Simulation summary

PBEsol run on Nb2CN (space group Cmc21), B substituting for N, 1 in 8 finished: density of states within about 0.4 eV of the Fermi energy = 0.595 states/eV per atom
BEEF-vdW run on orthorhombic La₃ZnCd₂Ga₉ (space group F222, No. 22) finished: density of states within about 0.4 eV of the Fermi energy = 0.405 states/eV per atom, enthalpy of mixing ΔH_mix from the I4̄m2 end members LaZnGa₃ and LaCdGa₃ = 1.004 meV per atom
BEEF-vdW run on monoclinic HfTaSe₂Te₂ (space group P2/m, No. 10), Hf-site Bi (BiHf), 1 in 4 finished: density of states within about 0.4 eV of the Fermi energy = 0.419 states/eV per atom
r²SCAN run on hexagonal MgB₂, Mg-site Ge (GeMg), 1 in 8 finished: density of states within about 0.4 eV of the Fermi energy = 0.203 states/eV per atom
PBEsol run on Mg2Ni3B (space group R-3m), neutral B-on-Ni antisite, 24-atom cell finished: density of states within about 0.4 eV of the Fermi energy = 0.414 states/eV per atom
OFR2 run on SrCu2O3 (space group Cmmm), C substituting for O (6-fold site), 5.56% C finished: density of states within about 0.4 eV of the Fermi energy = 0.390 states/eV per atom
rev-vdW-DF2 run on rhombohedral As₈Se₃ (space group R3̄m, No. 166), Se-site Br (BrSe) (6-fold site), 1 in 12 finished: density of states within about 0.4 eV of the Fermi energy = 0.238 states/eV per atom
r²SCAN run on tetragonal Fe₄RhPd₄ (space group I4/mmm, No. 139) finished: density of states within about 0.4 eV of the Fermi energy = 0.739 states/eV per atom, spin polarisation near the Fermi level = -60.25 %, largest on-site spin moment = 3.323 μB
r2SCAN+rVV10 run on NbNi2Si2 (space group I4/mmm), Al substituting for Ni, 1 in 10 finished: density of states within about 0.4 eV of the Fermi energy = 0.395 states/eV per atom
r2SCAN+SOC run on hexagonal YV₆Sn₆ (space group P6/mmm, No. 191) finished: density of states within about 0.4 eV of the Fermi energy = 0.563 states/eV per atom
LDA run on hexagonal Mo₂Ga₂C (space group P6₃/mmc, No. 194), C-site O (OC), 12.5% O finished: density of states within about 0.4 eV of the Fermi energy = 0.439 states/eV per atom
r²SCAN run on tetragonal NpGe₃ (space group P4/mmm, No. 123) finished: density of states within about 0.4 eV of the Fermi energy = 0.638 states/eV per atom, largest on-site spin moment = 3.360 μB
r2SCAN+SOC run on tetragonal Sc₃Pd₁₂In (space group P4/mmm, No. 123), Pd-site Zn (ZnPd) (site 4 of 5), 8.33% Zn finished: density of states within about 0.4 eV of the Fermi energy = 0.366 states/eV per atom
r2SCAN+SOC run on tetragonal Ir₂Ni₃Cu₃Al₈ (space group P4mm, No. 99), neutral Cu vacancy (VCu) (next to 8 Al, 5 Cu and 1 Ni), 32-atom cell finished: density of states within about 0.4 eV of the Fermi energy = 0.348 states/eV per atom
r²SCAN run on HfZrInAl (space group P4mm), Fe substituting for Al, 1 in 8 finished: density of states within about 0.4 eV of the Fermi energy = 0.662 states/eV per atom, spin polarisation near the Fermi level = 7.24 %, largest on-site spin moment = 2.582 μB
MS-PBEl run on tetragonal MgVGe (space group P4/nmm, No. 129), neutral Ge self-interstitial (Geᵢ), 24-atom cell finished: density of states within about 0.4 eV of the Fermi energy = 0.323 states/eV per atom
HSE06 run on trigonal TiV₃In₂C₂ (space group P3m1, No. 156), neutral In-on-Ti antisite defect (In_Ti), 32-atom cell finished: density of states within about 0.4 eV of the Fermi energy = 0.433 states/eV per atom
r²SCAN run on tetragonal Ta₂CuAl₅ (space group P4/mmm, No. 123), Cu-site Au (AuCu), 1 in 4 finished: density of states within about 0.4 eV of the Fermi energy = 0.512 states/eV per atom
PBEsol run on alpha-ThSi2-type CaSi₂ finished: density of states within about 0.4 eV of the Fermi energy = 0.284 states/eV per atom
rev-vdW-DF2 run on Sc2SbO2 (space group I4/mmm) finished: density of states within about 0.4 eV of the Fermi energy = 0.133 states/eV per atom
r²SCAN run on tetragonal SrNi₂Sb₂ (space group P4/nmm, No. 129), neutral Ni vacancy (VNi) (4-fold site), 30-atom cell finished: density of states within about 0.4 eV of the Fermi energy = 0.566 states/eV per atom
v2-sregTM run on Cu5Ge (space group Cmmm) finished: density of states within about 0.4 eV of the Fermi energy = 0.322 states/eV per atom
r²SCAN run on hexagonal WIr₂Pd (space group P6̄m2, No. 187), Pd-site Au (AuPd), under +0.75% of biaxial strain in the (0001) plane, 25% Au finished: density of states within about 0.4 eV of the Fermi energy = 0.560 states/eV per atom
PBEsol+SOC run on cubic DyPtSb (space group F4̄3m, No. 216) finished: density of states within about 0.4 eV of the Fermi energy = 1.741 states/eV per atom, largest on-site spin moment = 4.645 μB, maximum absolute site-resolved orbital moment m_orb = 2.957 μB
r2SCAN+SOC run on Ta4NiAl (space group P4/mcc), Sn substituting for Al, 1 in 4 finished: density of states within about 0.4 eV of the Fermi energy = 0.667 states/eV per atom
BEEF-vdW run on orthorhombic HfZrIn₂N₄ (space group Imma, No. 74) finished: density of states within about 0.4 eV of the Fermi energy = 0.187 states/eV per atom
r²SCAN run on tetragonal LaZrPd₆ (space group P4/mmm, No. 123), neutral Zr vacancy (VZr), 32-atom cell (remark: doubtful) finished: density of states within about 0.4 eV of the Fermi energy = 0.406 states/eV per atom
r2SCAN+D3(BJ)-ATM+SOC run on tetragonal Ti₂NbIn (space group P4/mmm, No. 123), neutral In-on-Nb antisite defect (InNb), 32-atom cell finished: density of states within about 0.4 eV of the Fermi energy = 0.927 states/eV per atom
PBEsol run on tetragonal SrCrNiP₂ (space group I4̄m2, No. 119), Cr-site Co (CoCr), 1 in 5 finished: density of states within about 0.4 eV of the Fermi energy = 0.588 states/eV per atom
vdW-DF2 run on hexagonal NbNiB (space group P6̄2m, No. 189), Ni-site Fe (FeNi), 1 in 9 finished: density of states within about 0.4 eV of the Fermi energy = 0.606 states/eV per atom, spin polarisation near the Fermi level = 3.18 %, net magnetic moment of the simulation cell (spin only) = 1.413 μB, largest on-site spin moment = 1.345 μB
vdW-DF2 run on trigonal Ca₂Ni₃CuSi₂ (space group P3m1, No. 156), neutral N interstitial (Nᵢ), 32-atom cell finished: density of states within about 0.4 eV of the Fermi energy = 0.488 states/eV per atom
AM05 run on Mn5Si3-type Y₅Si₃, Si-site Re (ReSi), 1 in 12 finished: density of states within about 0.4 eV of the Fermi energy = 0.689 states/eV per atom